Calculated properties

Within r2SCAN+SOC, rhombohedral CrBr3 is found to have an orbital moments (spins along c, Cr) of 0.016 μB. Ti2Co2Pt2ZnAl (space group #115) was studied in r2SCAN+SOC, where its orbital moments (spins along c, Co) equals 0.036 μB, its orbital moments (spins along c, Pt) equals 0.022 μB and its orbital moments (spins along a, Co) equals 0.038 μB. Within r2SCAN+SOC, Li2CaMnCl6 (space group #146) is found to have an orbital moments (spins along c, Mn) of 0.004 μB and an orbital moments (spins along a, Mn) of 0.004 μB. Within r2SCAN+SOC, FeCo4Ni4 (space group #139) is found to have an orbital moments (spins along c, Fe) of 0.053 μB and an orbital moments (spins along a, Fe) of 0.054 μB. Within r2SCAN+SOC, ScNiRu2C (space group #123) is found to have an orbital moments (spins along c, Ni) of 0.012 μB, an orbital moments (spins along c, Ru) of 0.010 μB, an orbital moments (spins along c, C) of 0.002 μB and an orbital moments (spins along a, Ni) of 0.003 μB. Within r2SCAN+SOC, Sc6FeGe2 (space group P-62m) is found to have an orbital moments (spins along c, Fe) of 0.043 μB and an orbital moments (spins along a, Fe) of 0.045 μB. Within r2SCAN+SOC, NiPt6Ge (space group Fmmm) is found to have an orbital moments (spins along c, Ni) of 0.014 μB and an orbital moments (spins along b, Ni) of 0.010 μB. Within r2SCAN+SOC, Rb2LaGdO4 (space group #164) is found to have an orbital moments (spins along a, Gd) of 0.016 μB and an orbital moments (spins along [−0.09 −0.17 1], Gd) of 0.019 μB. Ni4Rh4Pt (space group #139) was studied in r2SCAN+SOC, where its orbital moments (spins along c, Rh) equals 0.058 μB, its orbital moments (spins along c, Pt) equals 0.089 μB, its orbital moments (spins along a, Ni) equals 0.047 μB, its orbital moments (spins along a, Rh) equals 0.064 μB and its orbital moments (spins along a, Pt) equals 0.122 μB. NaSrCrH6 (space group #216) was studied in r2SCAN+SOC, where its orbital moments (spins along c, Cr) equals -0.013 μB and its orbital moments (spins along a, Cr) equals -0.013 μB. Co2ZnIn (space group Pmmm) was studied in r2SCAN+SOC, where its orbital moments (spins along a, In) equals -0.001 μB and its orbital moments (spins along c, In) equals -0.002 μB. Within r2SCAN+SOC, Ti2Co3Zn (space group P4/mmm) is found to have an orbital moments (spins along a, Ti) of -0.013 μB. Within r2SCAN+SOC, RbFeP2O7 (space group #14) is found to have an orbital moments (spins along [1 0 0.40], Fe) of 0.013 μB and an orbital moments (spins along [−0.21 0 1], Fe) of 0.013 μB. BaMnGa2Ge (space group P4/mmm) was studied in r2SCAN+SOC, where its orbital moments (spins along c, Mn) equals 0.014 μB and its orbital moments (spins along a, Mn) equals 0.020 μB. LaMn2C2 (space group #70) was studied in r2SCAN+SOC, where its orbital moments (spins along b, Mn) equals 0.005 μB and its orbital moments (spins along a, Mn) equals 0.000 μB. Cu2AlCrO4 (space group #164) was studied in r2SCAN+SOC, where its orbital moments (spins along [243], Cr) equals -0.021 μB and its orbital moments (spins along [0.50 1 −0.07], Cr) equals -0.021 μB. Within r2SCAN+SOC, MnNi6As (space group #123) is found to have an orbital moments (spins along c, Mn) of 0.016 μB and an orbital moments (spins along a, Mn) of 0.016 μB. Within r2SCAN+SOC, YFe2Co (space group #166) is found to have an orbital moments (spins along c, Fe) of 0.048 μB and an orbital moments (spins along a, Fe) of 0.048 μB. Within r2SCAN+SOC, scacchite (MnCl2) (space group R-3m) is found to have an orbital moments (spins along c, Mn) of 0.005 μB and an orbital moments (spins along a, Mn) of 0.004 μB. Ta4FeCu (space group #124) was studied in r2SCAN+SOC, where its orbital moments (spins along a, Ta) equals 0.004 μB. Within r2SCAN+SOC, Mn3GaN (space group #221) is found to have an orbital moments (spins along c, Mn) of 0.010 μB, an orbital moments (spins along c, Ga) of -0.001 μB, an orbital moments (spins along a, Mn) of 0.008 μB and an orbital moments (spins along a, Ga) of -0.002 μB. MnNi2Pd (space group #123) was studied in r2SCAN+SOC, where its orbital moments (spins along c, Mn) equals 0.008 μB, its orbital moments (spins along c, Pd) equals 0.018 μB, its orbital moments (spins along a, Mn) equals 0.012 μB and its orbital moments (spins along a, Pd) equals 0.022 μB. Within r2SCAN+SOC, Ca2FeRh2 (space group #71) is found to have an orbital moments (spins along c, Fe) of 0.048 μB and an orbital moments (spins along [0.05 1 0], Fe) of 0.068 μB. MnNi6Rh5 (space group #71) was studied in r2SCAN+SOC, where its orbital moments (spins along b, Mn) equals 0.022 μB and its orbital moments (spins along a, Mn) equals 0.019 μB.